DFT results

transition-state theory on r2SCAN+rVV10 predicts that the reaction [S]* + SiH2I2 → I* + [S]SiH2I* at a full inhibitor layer of butanethiol (bound by BuSH → C4H9* + S* + ½ H2; 2.7 per nm²) on W (110), bare (lateral cell area 1.48 nm², under 10 Pa of gas) (remark: not checked against measurements; the product can fall back, so it assumes a further step that takes 1 s; with estimated vibrations) has a log10 of the net rate per site in s⁻¹, ignoring competing reactions (250 °C) of -11.0, a log10 of the net rate per site in s⁻¹, ignoring competing reactions (400 °C) of -11.6 and a log10 of the net rate per site in s⁻¹, ignoring competing reactions (550 °C) of -11.9. transition-state theory on rev-vdW-DF2//r2SCAN+rVV10 gives the reaction O-H* + SiHCl3 → O-SiHCl2* + HCl on amorphous SiO2 with 4.1 OH/nm² (lateral cell area 1.45 nm², under 10 Pa of gas) (remark: this method missed its lab check on sticking probabilities; one patch of a glass that a learned potential made; the adsorbed and transition states count from slightly different forms of the surface; the reference surface relaxed to a lower form; the slab has a lower form) a log10 of the net rate per site in s⁻¹, ignoring competing reactions (150 °C) of -4.8, a log10 of the net rate per site in s⁻¹, ignoring competing reactions (250 °C) of -4.2, a log10 of the net rate per site in s⁻¹, ignoring competing reactions (350 °C) of -3.8 and a log10 of the net rate per site in s⁻¹, ignoring competing reactions (450 °C) of -3.5. transition-state theory on r2SCAN+rVV10 predicts that the reaction Mo(PhEt)2 → C16H19Mo* + H* (by C-H scission, on the surface's metal atoms; Mo(PhEt)2 = bis(ethylbenzene)molybdenum) at a full inhibitor layer of aniline (bound by aniline → C6H6N* + ½ H2; 4.5 per nm²) on clean TiN(100) surface (lateral cell area 1.78 nm², under 10 Pa of gas) (remark: not checked against measurements; a structure isn't fully relaxed; from a constrained structure, not a true saddle; the final products' energy is unknown; with estimated vibrations) has a log10 of the net rate per site in s⁻¹, ignoring competing reactions (150 °C) of -45.5, a log10 of the net rate per site in s⁻¹, ignoring competing reactions (250 °C) of -37.2 and a log10 of the net rate per site in s⁻¹, ignoring competing reactions (350 °C) of -31.5. transition-state theory on r2SCAN+rVV10 gives the reaction [C5H9O2]* + Ru(tmm)(CO)3 → [C5H9O2]Ru(tmm)(CO)2* + CO (Ru(tmm)(CO)3 = tricarbonyl(trimethylenemethane)ruthenium) at a full inhibitor layer of pivalic acid (bound by tBuCOOH → C5H9O2* + ½ H2; 3.8 per nm²), less one molecule per cell, on Ru (0001), bare (lateral cell area 1.57 nm², under 10 Pa of gas) (remark: not checked against measurements; from a constrained structure, not a true saddle; the products lie above the transition state; the separated products may be too high; with estimated vibrations) a log10 of the net rate per site in s⁻¹, ignoring competing reactions (150 °C) of -8.0, a log10 of the net rate per site in s⁻¹, ignoring competing reactions (250 °C) of -6.4 and a log10 of the net rate per site in s⁻¹, ignoring competing reactions (350 °C) of -5.3. transition-state theory on r2SCAN+rVV10 gives the reaction [C4H9S]* + RuCp2 → C5H5* + [C4H9S]Ru(C5H5) (RuCp2 = bis(cyclopentadienyl)ruthenium) at a full inhibitor layer of butanethiol (bound by BuSH → C4H9S* + ½ H2; 6.1 per nm²) on Cu (111), bare (lateral cell area 1.48 nm², under 10 Pa of gas) (remark: not checked against measurements; a surface atom is drawn up, over an unknown barrier; an inhibitor lifts off the surface, over an unknown barrier; from a constrained structure, not a true saddle; its electronic state is in doubt; the final products' energy is unknown; with estimated vibrations) a log10 of the net rate per site in s⁻¹, ignoring competing reactions (150 °C) of -60.2, a log10 of the net rate per site in s⁻¹, ignoring competing reactions (250 °C) of -48.6 and a log10 of the net rate per site in s⁻¹, ignoring competing reactions (350 °C) of -40.8. transition-state theory on HSE06-D3(BJ)//r2SCAN+rVV10 gives the reaction N-H* + SiH2(NEt2)2 → N-SiH(NEt2)2* + H2 (SiH2(NEt2)2 = bis(diethylamino)silane) on amorphous Si3N4 with 4.3 NH2 and 4.3 NH per nm² (2.33 nm² cell, gas at 10 Pa) (remark: r2SCAN+rVV10 missed its lab check on sticking probabilities; its edge-sharing tetrahedra may be unusually reactive; one patch of a glass that a learned potential made; the slab has a lower form; with estimated vibrations) a log10 of the net rate per site in s⁻¹, ignoring competing reactions (150 °C) of -7.0, a log10 of the net rate per site in s⁻¹, ignoring competing reactions (250 °C) of -6.2, a log10 of the net rate per site in s⁻¹, ignoring competing reactions (350 °C) of -5.6 and a log10 of the net rate per site in s⁻¹, ignoring competing reactions (450 °C) of -5.2. transition-state theory on rev-vdW-DF2//r2SCAN+rVV10 gives the reaction aniline → C6H6N* + H* (by C-H scission) on Co(0001)-(1×1)-H with H in fcc sites (lateral cell area 0.84 nm², under 10 Pa of gas) (remark: this method missed its lab check on sticking probabilities; assumes that the H is carried off; with estimated vibrations) a log10 of the net rate per site in s⁻¹, ignoring competing reactions (150 °C) of -20.5, a log10 of the net rate per site in s⁻¹, ignoring competing reactions (250 °C) of -16.8, a log10 of the net rate per site in s⁻¹, ignoring competing reactions (350 °C) of -14.2 and a log10 of the net rate per site in s⁻¹, ignoring competing reactions (450 °C) of -12.3. transition-state theory on optB88-vdW//r2SCAN+rVV10 gives the reaction [C4H9S]* + MoCl5 → Cl* + [C4H9S]MoCl4 at a full inhibitor layer of butanethiol (bound by BuSH → C4H9S* + H*; 5.1 per nm²), less one molecule per cell, on clean C54-TiSi2(001) (lateral cell area 1.57 nm², under 10 Pa of gas) (remark: not checked against measurements; no saddle was found; the products lie above the transition state; the slab has a lower form; with estimated vibrations) a log10 of the net rate per site in s⁻¹, ignoring competing reactions (250 °C) of -2.8, a log10 of the net rate per site in s⁻¹, ignoring competing reactions (400 °C) of 1.8 and a log10 of the net rate per site in s⁻¹, ignoring competing reactions (550 °C) of 2.7. transition-state theory on rev-vdW-DF2//r2SCAN+rVV10 gives the reaction C3H9OSi* + H2O → C3H10OSi + OH* at a full inhibitor layer of methoxytrimethylsilane (bound by SiMe3(OMe) + H* → SiC3H9* + CH4O; 2.5 per nm²) on amorphous HfO2 with 6.7 OH/nm² (lateral cell area 1.19 nm², under 10 Pa of gas) (remark: r2SCAN+rVV10 missed its lab check on layers' densities and losses; one patch of a glass that a learned potential made) a log10 of the net rate per site in s⁻¹, ignoring competing reactions (150 °C) of -0.9, a log10 of the net rate per site in s⁻¹, ignoring competing reactions (250 °C) of -0.7, a log10 of the net rate per site in s⁻¹, ignoring competing reactions (350 °C) of -0.5 and a log10 of the net rate per site in s⁻¹, ignoring competing reactions (450 °C) of -0.4. transition-state theory on optB88-vdW//r2SCAN+rVV10 predicts that the reaction O-H* + MoCl5 → O-MoCl4* + HCl at a full inhibitor layer of trimethoxy(propyl)silane (bound by Si(nPr)(OMe)3 + H* → SiC5H13O2* + CH4O; 2.0 per nm²) on amorphous TiO2 with 4.1 OH/nm² (lateral cell area 1.46 nm², under 10 Pa of gas) (remark: not checked against measurements; from a constrained structure, not a true saddle; one patch of a glass that a learned potential made; the separated products may be too high; with estimated vibrations) has a log10 of the net rate per site in s⁻¹, ignoring competing reactions (250 °C) of -1.0, a log10 of the net rate per site in s⁻¹, ignoring competing reactions (400 °C) of -1.1 and a log10 of the net rate per site in s⁻¹, ignoring competing reactions (550 °C) of -1.2. transition-state theory on rev-vdW-DF2//r2SCAN+rVV10 gives the reaction [C6H5N]H* + Hf(NMe2)4 → [C6H5N]Hf(NMe2)3* + HNMe2 (Hf(NMe2)4 = tetrakis(dimethylamido)hafnium) at a full inhibitor layer of aniline (bound by aniline + OH* → C6H6N* + H2O; 4.5 per nm²), less one molecule per cell, on amorphous Al2O3 with 7.2 OH/nm² (lateral cell area 1.11 nm², under 10 Pa of gas) (remark: not checked against measurements; one patch of a glass that a learned potential made; the slab has a lower form; with estimated vibrations) a log10 of the net rate per site in s⁻¹, ignoring competing reactions (150 °C) of -22.0, a log10 of the net rate per site in s⁻¹, ignoring competing reactions (250 °C) of -19.0 and a log10 of the net rate per site in s⁻¹, ignoring competing reactions (350 °C) of -17.0. transition-state theory on optB88-vdW//r2SCAN+rVV10 predicts that the reaction O-H* + Hf(MeCp)2Me2 → O-Hf(MeCp)Me2* + MeCpH (Hf(MeCp)2Me2 = dimethylbis(methylcyclopentadienyl)hafnium) on monoclinic ZrO2(-111), hydroxylated (4.5 bridging OH per nm²) (lateral cell area 1.33 nm², under 10 Pa of gas) (remark: r2SCAN+rVV10 missed its lab check on sticking probabilities; a lower path may exist; with estimated vibrations) has a log10 of the net rate per site in s⁻¹, ignoring competing reactions (150 °C) of -1.5, a log10 of the net rate per site in s⁻¹, ignoring competing reactions (250 °C) of -1.6, a log10 of the net rate per site in s⁻¹, ignoring competing reactions (350 °C) of -1.7 and a log10 of the net rate per site in s⁻¹, ignoring competing reactions (450 °C) of -1.8. transition-state theory on optB88-vdW//r2SCAN+rVV10 predicts that the reaction Mo(CO)6 → Mo(CO)5* + CO* at a full inhibitor layer of methanethiol (bound by MeSH → CH3S* + ½ H2; 7.8 per nm²) on Mo (110), bare (lateral cell area 1.54 nm², under 10 Pa of gas) (remark: not checked against measurements; a by-product's leaving isn't counted; from a constrained structure, not a true saddle; the product can fall back, so it assumes a further step that takes 1 s; with estimated vibrations) has a log10 of the net rate per site in s⁻¹, ignoring competing reactions (150 °C) of -18.6, a log10 of the net rate per site in s⁻¹, ignoring competing reactions (250 °C) of -17.9 and a log10 of the net rate per site in s⁻¹, ignoring competing reactions (350 °C) of -17.5. transition-state theory on HSE06-D3(BJ)//r2SCAN+rVV10 gives the reaction C4H9S* + H* → BuSH at a full inhibitor layer of butanethiol (bound by BuSH + OH* → C4H9S* + H2O; 5.2 per nm²) on amorphous InGaZnO4 with 6.9 OH/nm² (supercell area of 1.16 nm²) (remark: r2SCAN+rVV10 missed its lab check on layers' densities and losses; one patch of a glass that a learned potential made; the loss may only thin the layer; the slab has a lower form) a log10 of the net rate per site in s⁻¹, ignoring competing reactions (150 °C) of -6.4, a log10 of the net rate per site in s⁻¹, ignoring competing reactions (250 °C) of -1.8, a log10 of the net rate per site in s⁻¹, ignoring competing reactions (350 °C) of 1.4 and a log10 of the net rate per site in s⁻¹, ignoring competing reactions (450 °C) of 3.4. transition-state theory on HSE06-D3(BJ)//r2SCAN+rVV10 predicts that the reaction Ru(dmbd)(CO)3 → Ru(dmbd)(CO)2* + CO (Ru(dmbd)(CO)3 = tricarbonyl(2,3-dimethylbutadiene)ruthenium) on AlN(0001), with NH2 on three in four of the top Al atoms and NH3 on the rest (1.00 nm² cell, gas at 10 Pa) (remark: r2SCAN+rVV10 missed its lab check on sticking probabilities; a lower path may exist; the polar slab has an unscreened field; the saddle may be that of another motion) has a log10 of the net rate per site in s⁻¹, ignoring competing reactions (150 °C) of -14.7, a log10 of the net rate per site in s⁻¹, ignoring competing reactions (250 °C) of -11.9, a log10 of the net rate per site in s⁻¹, ignoring competing reactions (350 °C) of -9.9 and a log10 of the net rate per site in s⁻¹, ignoring competing reactions (450 °C) of -8.5.